Calculated properties

[scalar-relativistic r2SCAN] isolated neutral Li–S diatomic system, lowest electronic state identified: E(HOMO) at a distance of 0.05 Å = -2.44 eV, E(HOMO) at a distance of 0.07 Å = -2.40 eV, E(HOMO) at a distance of 0.1 Å = -2.39 eV, E(HOMO) at a distance of 0.125 Å = -2.40 eV, E(HOMO) at a distance of 0.15 Å = -2.42 eV, E(HOMO) at a distance of 0.2 Å = -1.56 eV
[r²SCAN] Si substituting for Al at the metastable form of the coincidence interface of RuAl(110) with O-terminated α-quartz SiO2(0001), one solute atom per 1.26 nm², matched at 10:6 surface cells, rotated by 0°, SiO2 strained by 1.1% and -1% (remark: not checked against measurements; an idealized interface, with no sites tried inside the SiO2; the partner has distorted; the clean interface may be only metastable; may not be fully relaxed; the host has moments that may be an artifact; the interface was relaxed in a higher electronic state; the conductor would break within itself first; the fracture surfaces are metastable; the bare oxygen-rich face may have a lower form): ΔEFS of a substitutional solute, bulk RuAl site to RuAl fracture surface (negative if bound) = -0.09 eV
[r2SCAN-D4//ωB97X-D3(BJ)] the gas-phase dissociative ionization e⁻ + NH2F → NHF + H⁺ + 2 e⁻ (remark: not checked against measurements): thermochemical onset at 0 K = 17.21 eV
[r2SCAN with semicore states] InGaZnO4 in the amorphous state, O atom (bonded to 4 In at 2.10 to 2.39 Å), quenched, defect-free, sample ID 2 (remark: such values missed their lab check; a learned potential made the glass): C_Q (e²qQ/h) of ¹⁷O = -2.31 MHz
[r2SCAN+rVV10] free-standing Hf0.5Zr0.5O2 slab (parent phase: non-polar orthorhombic Pbcn, orientation: (010), cation layers: 4), indexed with a = 4.9 Å, b = 5.7 Å, c = 5.2 Å, alternating Hf/Zr layers, no adsorbates (remark: not checked against measurements; the k-mesh can miss a band edge): electron affinity from the bulk band edge for the surface with the higher vacuum level = 2.78 eV, electron affinity E_vac − EC (bulk EC, lower of the two faces' vacuum levels) = 2.62 eV
[rev-vdW-DF2//r2SCAN+rVV10] LaCl3(10-10), reaction La* + TMEDA(g) → La(TMEDA)* (TMEDA = tetramethylethylenediamine) at a top La atom (originally bonded to 8 Cl), 1.96 nm² supercell (remark: not checked against measurements; a state may be metastable): reaction energy of ligand uptake = -1.08 eV
[a mean-field microkinetic model on RPBE//rev-vdW-DF2 (worse than guessing on published processes)] thermal ALD of Mo on Mo(321) from MoF6, then SiH4, doses: 10 Pa for 2 s then 100 Pa for 10 s, with 5 s purges (remark: this model missed its lab check; every site acts as a step edge in the model; some by-products' volatility is assumed; self-limited growth): net Mo gain per ALD cycle at a substrate temperature of 100 °C = 0.72 atoms/nm², net Mo gain per ALD cycle at a substrate temperature of 200 °C = 7.9 atoms/nm², net Mo gain per ALD cycle at a substrate temperature of 300 °C = 7.0 atoms/nm²
[transition-state theory on rev-vdW-DF2//r2SCAN+rVV10] amorphous Si3N4 with 4.3 NH2 and 4.3 NH per nm², reaction N-H* + HfCp2Cl2 → N-Hf(C5H5)Cl2* + CpH (HfCp2Cl2 = dichlorobis(cyclopentadienyl)hafnium), 1.16 nm² cell, gas at 10 Pa (remark: this method missed its lab check on sticking probabilities; a higher saddle may lie on the way; its edge-sharing tetrahedra may be unusually reactive; one patch of a glass that a learned potential made; the adsorbed and transition states count from slightly different forms of the surface; the slab has a lower form; with estimated vibrations): log10 of the rate constant from the adsorbed state in s⁻¹ at 250 °C = -4.1
[r2SCAN+rVV10] monoclinic (P21/c) Hf0.5Zr0.5O2 with N on 1.56% of the anion sites and F on 1.56% of the anion sites, 0 GPa, Hf16Zr16O62NF quasirandom supercell, single configuration: effective coordination number around N = 3.9, mean bond length of nitrogen atoms = 2.119 angstrom, effective coordination number around F = 2.9, mean bond length of fluorine atoms = 2.214 angstrom
[r2SCAN on r2SCAN+rVV10 geometries] substrate-free film of 26 cation planes cut parallel to (210) from a halite-type MgO crystal (Fm-3m), clean surface (remark: not checked against measurements): surface energy per unit area (mean of both faces) = 1.86 J m-2, energy relative to the bulk rock salt (Fm-3m) phase = 175.5 meV per cation, absolute vacuum-level difference between the two surfaces = 0.00 eV
[LAK on r2SCAN geometries] amorphous In2O3, In atom (bonded to 6 O at 2.10 to 2.36 Å), defect-free, quenched sample 2 (remark: such values missed their lab check, which had only other elements; a learned potential made the glass): C_Q(¹¹⁵In) = -156 MHz
[ωB97M-V//ωB97X-D3(BJ)] the gas-phase dissociation RuBr3⁻ → RuBr2⁻ + Br (remark: not checked against measurements): D(0 K) = 2.82 eV
[ωB97M-V//r2SCAN+rVV10] SiMe3(NMe2) adsorbed on a free monolayer of MoS2, non-dissociative adsorption, θ = 0.72 nm⁻² (remark: not checked against measurements): adsorption energy, negative when adsorption is favourable = -0.66 eV
[ωB97M-V//r2SCAN+rVV10] amorphous Al2O3 with 7.2 OH per 100 Å² of surface, reaction Mo(MeCp)(CO)2(NO) → Mo(MeCp)(CO)(NO)* + CO (Mo(MeCp)(CO)2(NO) = dicarbonyl(methylcyclopentadienyl)(nitrosyl)molybdenum) at a full inhibitor layer of aniline (bound by aniline + OH* → C6H6N* + H2O; 4.5 per nm²), surface cell area 1.11 nm² (remark: not checked against measurements; a structure isn't fully relaxed; a surface atom is drawn up, over an unknown barrier; from a constrained structure, not a true saddle; one patch of a glass that a learned potential made; the slab has a lower form): saddle-point energy relative to the isolated reactants = 5.61 eV, transition-state energy relative to the adsorbed state = 6.28 eV, inhibitor-induced shift in transition-state energy (inhibited minus uninhibited surface, each at its best site) = 5.80 eV
[ωB97M-V//ωB97X-D3(BJ)] gas-phase dissociative ionization e⁻ + TaMeCl2 → TaCl2 + CH3⁺ + 2 e⁻ (remark: not checked against measurements; a ground state's spin is unsure): thermochemical onset at 0 K = 12.85 eV
[PBE0-D3(BJ)] gas-phase reaction Sb(NH2)3 → Sb(NH2)2 + NH2: Sb-L bond length in the reactant (L = leaving ligand, bound through N) = 2.031 angstrom, total Wiberg-Mayer bond order to the leaving ligand = 0.86, relaxed force constant of the bond that breaks = 266 N/m, atoms-in-molecules (AIM) charge on the leaving ligand in the reactant = -0.52 e, electronic bond dissociation energy without fragment relaxation = 313 kJ/mol
[r2SCAN with half a core hole] amorphous In-Ga-Zn-O (In:Ga:Zn = 4:2:3), O atom (neighbours Zn at 2.02 Å (which has 4 O), In at 2.04 Å (5 O), Zn at 2.11 Å (5 O), In at 2.12 Å (6 O)), defect-free quenched configuration #1, spectral broadening 1 eV, measured ZnO peak used as the energy calibration standard (remark: such values missed their lab check; a learned potential made the glass): O K-edge XAS peak position (5th of 5 peaks) = 546.4 eV
[optB88-vdW//rev-vdW-DF2] SiCl2I2 adsorbed on Ni-terminated δ-Ni2Si(100) (axes b < a < c) (remark: the same calculation in rev-vdW-DF2 missed its lab check on binding energies; some starts fell apart, so it may be short-lived): ΔG_ads (harmonic approximation, 200 °C, 10 Pa) = -0.36 eV, ΔG_ads (harmonic approximation, 300 °C, 10 Pa) = -0.09 eV, ΔG_ads (harmonic approximation, 400 °C, 10 Pa) = 0.18 eV
[B2GP-PLYP-D3(BJ)//ωB97X-D3(BJ)] gas-phase dissociative electron attachment e⁻ + GeMe2Cl2 → GeMeCl2 + CH3⁻ (remark: not checked against measurements): thermochemical onset at 0 K = 3.40 eV
[PBEsol (partly with r2SCAN force constants) + T-matrix and Boltzmann transport] 4H-SiC [P63mc, hexagonal], N(C), 4H polytype, C(h) site, q = +1, no phonon-carrier scattering, defect concentration 1×10²⁰ cm⁻³ (remark: the same calculation in r2SCAN missed its lab check on dopants that give free carriers; the defect's scattering is probably a little low): κ_lat perpendicular to c at 300 K = 439 W m⁻¹ K⁻¹, c-axis lattice thermal conductivity κL at 300 K = 357 W m⁻¹ K⁻¹
[transition-state theory on ωB97M-V//r2SCAN+rVV10] amorphous SiO2 with 4.1 OH per nm², reaction O-H* + HfCp2Cl2 → O-Hf(C5H5)2Cl* + HCl (HfCp2Cl2 = dichlorobis(cyclopentadienyl)hafnium), 1.45 nm² cell, gas at 10 Pa (remark: r2SCAN+rVV10 missed its lab check on sticking probabilities; a lower path may exist; one patch of a glass that a learned potential made; the adsorbed and transition states count from slightly different forms of the surface; the slab has a lower form): log10 of the net rate per site in s⁻¹ at 150 °C, ignoring competing reactions = 0.8, log10 of the net rate per site in s⁻¹ at 250 °C, ignoring competing reactions = 0.9, log10 of the net rate per site in s⁻¹ at 350 °C, ignoring competing reactions = 0.3, log10 of the net rate per site in s⁻¹ at 450 °C, ignoring competing reactions = -0.2
[r²SCAN] AlN, layered hexagonal, buckling suppressed by constraint, cation-site dopants Mg (33.3%) and Ta (16.7%), 0 GPa, Al24Mg16Ta8N48 quasirandom supercell, single configuration (remark: not checked against measurements): energy relative to the wurtzite phase = -1.0 meV per formula unit
[DD-PBE0] H at an interstitial site in amorphous Ga-Zn oxide (Ga:Zn = 1:5 at. ratio), 150-atom supercell, sample 4, EF at the CBM, referenced to ½H2 (remark: a learned potential made the glass; not checked against measurements): minimum formation energy among the sites for charge +1 = -0.28 eV, most-stable-site formation energy (charge -1, only hydridic H counted at -1) = -0.34 eV
[scalar-relativistic r2SCAN] isolated neutral W–Bi diatomic system, lowest-energy electronic solution found, interaction potential in units of the bare nucleus–nucleus Coulomb energy (remark: not checked against measurements): screening function at r = 1 Å = 0.00407, screening function at r = 1.1 Å = 0.00289
[r2SCAN+rVV10] hydrogenated amorphous silicon carbide (SiC:H) with 42% H (modelled as Si40C44H60), reaction Si-C + H2 → Si-H + H-C of one molecule with one Si-C bond, at one 1.97 Å bond picked for a low transition state, with the attacked Si bonded to 3 C and 1 Si, and the leaving C to 2 H and 2 Si at angles of 103°, 110° and 130° to the bond (remark: this method missed its lab check on reaction energies; the glass is a bond-switching model): energy change on reaction, starting from the free gas and the gas-free glass (negative when favoured) = -0.32 eV
[harmonic transition-state theory on optB88-vdW//rev-vdW-DF2] AlHCl2* → AlHCl* + Cl* on Rh(111) (remark: the same calculation in rev-vdW-DF2 missed its lab check on barriers): log10 kf(200 °C) in s⁻¹ = 10.2, log10 kf(300 °C) in s⁻¹ = 10.6, log10 kf(400 °C) in s⁻¹ = 10.9, log10 of the reactive uptake coefficient per gas-surface collision at T = 300 °C = 0.0
[ωB97M-V//ωB97X-D3(BJ)] OH⁻ + Ta(OH) fragmentation channel in DEA to gaseous Ta(OH)2 (remark: not checked against measurements; a ground state's spin is unsure): thermochemical onset at 0 K = 4.16 eV
[r2SCAN+rVV10] bare TiN(100) surface, reaction MoOF4 → MoOF3* + F* at a full inhibitor layer of bis(dimethylamino)dimethylsilane (bound by SiMe2(NMe2)2 → SiC4H12N* + C2H6N*; 1.1 per nm²), surface cell area 1.78 nm² (remark: its electronic state is in doubt): d(Mo–F) of the reacting pair at the TS = 3.02 angstrom, d(Mo–Ti) of the reacting pair at the TS = 2.63 angstrom, d(F–Ti) of the reacting pair at the TS = 2.13 angstrom
[RPBE on r2SCAN+rVV10 geometries] one niobium atom on a suspended hexagonal BN single layer with one nitrogen monovacancy (remark: not checked against measurements; a trap on the path costs more to leave): Eb(top→bottom) through the sheet, referenced to the landing site = 2.75 eV, through-layer migration barrier for an atom landing on the lower face, relative to its landing site = 2.75 eV
[GGA-PBEsol] HfO2:Si (Pca2₁, Si on 6.25% of cation sites), (001) epitaxial film, -2% biaxial strain, alloy modeled by one Hf30Si2O64 SQS (remark: not checked against measurements): tr(ε^S)/3 (static, relative) = 24.5, ε⊥ (static, normal to the film plane, fixed strain) = 28.8, mean optical dielectric constant = 5.08, εaa(0) at fixed strain, a being the long axis = 19.3, static dielectric tensor component ε22 at constant strain = 25.4, static k value along the polar c axis at fixed strain = 28.8
[HSE06-D3//r2SCAN+rVV10] acetic acid adsorbed on hydroxylated bixbyite Y2O3(111), with 3.1 bridging OH per nm², non-dissociative adsorption, θ = 0.52 nm⁻² (remark: not checked against measurements; at best metastable, as a reacted form is lower in r2SCAN+rVV10): adsorption energy, negative when adsorption is favourable = -1.52 eV
[ωB97M-V/C-PCM//B3LYP-D4] Ti–O bond cleavage by HF in the titanium silicate cluster model Ti(OH)3-OSi(OH)3 in aqueous solution, 3 additional explicit H₂O, etchant at 1 mol L⁻¹, path starting with binding of the new group at the metal center (remark: this method missed its lab check; includes the metal's uptake of water; the metal may hold too few waters; forms with a further bridge, which can be much lower, were left out): Gibbs free energy of the reactant complex relative to the separated reactants at 25 °C = 20.9 kJ/mol, ΔG‡(TS1) vs. separated reactants (Ti–F formation + H transfer, 25 °C) = 14.0 kJ/mol, relative Gibbs energy of intermediate 1 (bond intact, new group other than H2O on the metal center, 25 °C, separated reactants = 0) = -35.1 kJ/mol, G(TS2) − G(separated reactants) for H transfer at 25 °C = 6.5 kJ/mol, G_rel of intermediate 2 after coordination of a new non-water ligand to the metal and before bond cleavage (25 °C, reference: separated reactants) = 0.8 kJ/mol, Gibbs free energy change from the isolated reactants to transition state 3 (titanium–oxygen bond scission) at 25 °C = 2.4 kJ/mol